Simulation summary

[r2SCAN] Ti4RhAu in P4/mmm: ΔHf = -0.52 eV per atom
[SCAN+rVV10] MoRh in P2_1/m: density of electronic states g(E) within roughly 0.2 eV on either side of the Fermi level = 0.739 states/eV per atom, mean magnitude of the group velocity on the Fermi surface = 5.276 10⁵ m/s
[PBEsol+DMFT] CoCu5 in Cmmm: largest persistent d-electron local moment in the paramagnet = 1.269 Bohr magnetons, largest instantaneous d-electron local moment = 1.688 Bohr magnetons, effective mass enhancement = 3.913
[r2SCAN+D3(BJ)-ATM] Fr5CuO2Te in P4/mmm: atomic volume = 39.6 Å^3/atom
[PET-OMAD-S (machine-learned potential)] YScIn in P4/nmm: elastic stiffness coefficient c44 = 21.24 GPa, ν_VRH = 0.315
[r2SCAN] ScIn2N3 in P-3m1, -1% biaxial strain in the (0001) plane: calculated electronic band gap = 1.66 eV
[r2SCAN+D3(BJ)] La2CuAuZn4SnGe in Amm2: calculated electronic band gap = 0.00 eV
[r2SCAN] TlHBr2 in I4/mcm: a = 7.472 Å, cell parameter along the c axis = 8.052 Å, density = 5.396 g cm⁻³, mean NN distance = 2.140 Å, mean Br NN distance = 1.703 Å
[r2SCAN] LuCuSe2 in Pnma (remark: without LO-TO splitting): highest phonon wavenumber at q = 0 (without LO–TO splitting) = 235 1/cm
[GFN1-xTB (tight binding)] InAl3P3Bi in P3m1, at 3 GPa (remark: without LO-TO splitting): highest phonon wavenumber at q = 0 (without LO–TO splitting) = 392 1/cm
[PBEsol] ordered Mg0.5Cd0.5Te0.25S0.75 in Cm (remark: doubtful): εs = 8.8
[r2SCAN+rVV10] GeAs2Te4 in R-3m, -3.6% uniaxial strain along [1-100]: strain energy per atom = 9.240 meV per atom, tension-positive uniaxial stress = -2.922 GPa
[PBEsol] YInO3 in Pnma, +1.5% shear strain between [001] and [010]: strain energy per atom = 0.403 meV per atom, tangential stress = 0.677 GPa
[HSE06+D3(BJ)] TiSnPtTe6 in P3m1 (remark: without LO-TO splitting): highest phonon wavenumber at q = 0 (without LO–TO splitting) = 274 1/cm
[r2SCAN-L] Nb3WO8 in Pm-3m, +2.4% uniaxial strain along [111], other dimensions held: density of electronic states g(E) within roughly 0.4 eV on either side of the Fermi level = 1.184 states/eV per atom, strain energy per atom = 5.700 meV per atom, tension-positive uniaxial stress = 8.048 GPa
[SevenNet-l3i5+D3(BJ) (machine-learned potential)] Mg2LaTaO6 in R-3: lowest optical-branch frequency at the BZ center (negative for an imaginary mode) = 67.61 1/cm